Within MACE-MPA-0 (machine-learned potential), LaIrO4 (P2_1/c, No. 14) is found to have a lowest Γ-point phonon frequency excluding acoustic modes (imaginary reported as negative) of 40.72 cm-1.
Cs2AuCdO (P2_1/m, No. 11) was studied in SevenNet-0 (machine-learned potential) (remark: doubtful: it relaxed to a cell whose proportions differ from the given one's by over 8%), where its lowest Γ-point phonon frequency excluding acoustic modes (imaginary reported as negative) equals 26.53 cm-1.
NiAgCu5 (I4mm, No. 107) was studied in DFT-PBEsol, where its lowest Γ-point phonon frequency excluding acoustic modes (imaginary reported as negative) equals 76.74 cm-1.
Ti2WNi (P4/mmm, No. 123) was studied in MACE-MPA-0 (machine-learned potential), where its lowest Γ-point phonon frequency excluding acoustic modes (imaginary reported as negative) equals 132.7 cm-1.
Sr2Ca2In2N (I4_1/amd, No. 141) was studied in MACE-MPA-0 (machine-learned potential), where its lowest Γ-point phonon frequency excluding acoustic modes (imaginary reported as negative) equals 52.37 cm-1.
Within DFT-PBEsol, MoIr8 (I4/mmm, No. 139) is found to have a lowest Γ-point phonon frequency excluding acoustic modes (imaginary reported as negative) of 112.7 cm-1.
CaLa2Pt2PdSn3 (Amm2, No. 38) was studied in DFT-PBEsol, where its lowest Γ-point phonon frequency excluding acoustic modes (imaginary reported as negative) equals 73.11 cm-1.
Within DFT-PBEsol, Au5Ag2In3 (C2/c, No. 15) is found to have a lowest Γ-point phonon frequency excluding acoustic modes (imaginary reported as negative) of 23.59 cm-1.
Within DFT-PBEsol, ZrPd2Ag (P4/mmm) is found to have a lowest Γ-point phonon frequency excluding acoustic modes (imaginary reported as negative) of 117.1 cm-1.
Ti3Mo3Ge2Si (P-62m) was studied in SevenNet-l3i5 (machine-learned potential), where its lowest Γ-point phonon frequency excluding acoustic modes (imaginary reported as negative) equals 114.9 cm-1.
Within DFT-PBEsol, Ti2TaNbC4 (P4mm, No. 99) is found to have a lowest Γ-point phonon frequency excluding acoustic modes (imaginary reported as negative) of 145.0 cm-1.
TaRuFeAl (F-43m) was studied in PET-OMat-S+D3(BJ) (machine-learned potential), where its lowest Γ-point phonon frequency excluding acoustic modes (imaginary reported as negative) equals 196.5 cm-1.
Within DFT-PBEsol, Zr2In (C2/m) is found to have a lowest Γ-point phonon frequency excluding acoustic modes (imaginary reported as negative) of 67.04 cm-1.
Within PET-OMat-S (machine-learned potential), Hf2Ta2CN3 (P-3m1) is found to have a lowest Γ-point phonon frequency excluding acoustic modes (imaginary reported as negative) of 78.46 cm-1.
Zr2PdGe2 (P4/mbm, No. 127) was studied in DFT-PBEsol, where its lowest Γ-point phonon frequency excluding acoustic modes (imaginary reported as negative) equals 78.48 cm-1.
Within DFT-PBEsol, TiTaIr2 (P4/mmm, No. 123) is found to have a lowest Γ-point phonon frequency excluding acoustic modes (imaginary reported as negative) of 90.32 cm-1.
Ba2BiNbO6 (C2/m, No. 12) was studied in DFT-PBEsol, where its lowest Γ-point phonon frequency excluding acoustic modes (imaginary reported as negative) equals 61.30 cm-1.
AuAg4Zn4 (I4/mmm) was studied in SevenNet-0 (machine-learned potential), where its lowest Γ-point phonon frequency excluding acoustic modes (imaginary reported as negative) equals 35.54 cm-1.
Ta2WMo8 (C2/m) was studied in EAM (force field), where its lowest Γ-point phonon frequency excluding acoustic modes (imaginary reported as negative) equals 99.77 cm-1.
Within DFT-PBEsol, AuCuNi3Sn2 (Cm, No. 8) is found to have a lowest Γ-point phonon frequency excluding acoustic modes (imaginary reported as negative) of 56.68 cm-1.
Mn2PAs (Pmn21) was studied in DFT-PBEsol, where its lowest Γ-point phonon frequency excluding acoustic modes (imaginary reported as negative) equals 154.6 cm-1.
NiNb2S4Se2 (C2/m) was studied in rVV10, where its lowest Γ-point phonon frequency excluding acoustic modes (imaginary reported as negative) equals 72.52 cm-1.
Within MACE-MPA-0+D3(BJ) (machine-learned potential), Cd4HgSe5 (R3m, No. 160) is found to have a lowest Γ-point phonon frequency excluding acoustic modes (imaginary reported as negative) of 16.85 cm-1.
MgW4Ir5 (P4/mmm) was studied in PET-OMAD-S (machine-learned potential), where its lowest Γ-point phonon frequency excluding acoustic modes (imaginary reported as negative) equals 45.79 cm-1.
Within SevenNet-0 (machine-learned potential), HfCuGeSi (P4/nmm, No. 129) is found to have a lowest Γ-point phonon frequency excluding acoustic modes (imaginary reported as negative) of 77.07 cm-1.
Within MACE-MPA-0 (machine-learned potential), Ir3CuAl4 (P4/mmm, No. 123) is found to have a lowest Γ-point phonon frequency excluding acoustic modes (imaginary reported as negative) of 66.28 cm-1.
Within PET-OMat-S (machine-learned potential), Ru5Ir6Co (Immm, No. 71) is found to have a lowest Γ-point phonon frequency excluding acoustic modes (imaginary reported as negative) of 112.1 cm-1.
Hf5Ru4Ni (P4/mmm) was studied in DFT-PBEsol, where its lowest Γ-point phonon frequency excluding acoustic modes (imaginary reported as negative) equals 46.87 cm-1.
Within PET-OMAD-S (machine-learned potential), NbW4Mo2 (Fmm2, No. 42) is found to have a lowest Γ-point phonon frequency excluding acoustic modes (imaginary reported as negative) of 49.14 cm-1.
Within DFT-PBEsol, Sc3GaO (Cmcm) is found to have a lowest Γ-point phonon frequency excluding acoustic modes (imaginary reported as negative) of 110.8 cm-1.
Within PET-OMat-S+D3(BJ) (machine-learned potential), Au2BrI (P4_2cm, No. 101) is found to have a lowest Γ-point phonon frequency excluding acoustic modes (imaginary reported as negative) of 20.84 cm-1.
MgTi2C (R-3m, No. 166) was studied in PET-MAD-S 1.6 (machine-learned potential), where its lowest Γ-point phonon frequency excluding acoustic modes (imaginary reported as negative) equals 141.2 cm-1.